Compound; Space group; Case; Theory; Remark; Result
In7Te10; R32; titanium on the indium site (site 1 of 3), 1 of 14 replaced; MACE-MPA-0 (machine-learned potential); -; substitution energy 0.49 eV
Zr2Ti2CrN5; I4mm; -; MS-B86bl; not the ground state; net magnetic moment μ 0.25 Bohr magnetons per atom
Pb5SnTe6; C2/m; (010) surface, 6.8 Å film; hybrid DFT (HSE06); doubtful: it includes the strain energy of another functional's geometry; surface formation energy 0.45 J/m^2
In5P2As2Sb; Cm; (010) facet, 6.5 Å thick film; MACE-MPA-0 (machine-learned potential); -; surface formation energy 0.47 J/m^2
InGaSe3; Cmc21; isolated sheet, number of layers: 2; HSEsol; -; "calculated min. direct gap 1.968 eV; reciprocal of the direction-averaged inverse hole effective mass 0.564 m_e"
Sr3LaPd4; P4/mmm; silver on the palladium site (8-fold site), 1 of 16 replaced; DFT (r2SCAN); -; "lattice parameter a 3.699 Å; c 14.97 Å; average bond length at the dopant site (8 nearest neighbors) 3.276 Å; change in cell volume per atom 0.779 %"
Li2CuAs; Cmcm; -; DFT (r2SCAN); -; average volume per atom 15.9 A^3/atom
Nb3W3Mo; Cm; neutral tungsten vacancy (site 1 of 3), 28 atoms/cell; r2SCAN+SOC; -; N(E) within ~0.4 eV of E_F 0.676 states/eV per atom
Ta3TiRu4Ni4Pt4; Immm; -; DFT (r2SCAN); -; "crystal density 14.95 g/cm³; nearest-neighbor distance averaged over all atoms 2.640 Å; lattice parameter a 7.387 Å; b-axis length 7.576 Å; c 7.979 Å; mean interatomic distance between tantalum and its 12 nearest neighbouring atoms 2.707 Å"
NiVO4; C2/m; (001) facet, 12.0 Å thick film; hybrid DFT (HSE06); -; ionization potential 7.83 eV
InAl5P6; C222; neutral In interstitial, 24-atom cell; hybrid DFT (HSE06); -; "calculated largest energy gap near the Fermi level 0.737 eV; calculated gap between the highest occupied and lowest unoccupied levels 0.000 eV"
Ti3Zn2N; P4132; neutral interstitial hydrogen atom, 24-site supercell, all Δμ = 0 relative to the elemental phases; DFT (r2SCAN); -; ΔE_f -0.34 eV
Mg2NiAl3; P63/mmc; -; BEEF-vdW; -; N(E) within ~0.4 eV of E_F 0.322 states/eV per atom
Y5PtS4; I4/mmm; (100) surface, 7.8 Å film; HSEsol; -; calculated band gap E_g 0.00 eV
BaZn; Pm-3m; (110) facet, 22.6 Å thick film; PET-OMat-S (machine-learned potential); -; surface formation energy 0.32 J/m^2
AuAl; P4/nmm; (100) surface, 10.6 Å film; r2SCAN+SOC; -; N(E) within ~0.2 eV of E_F 0.298 states/eV per atom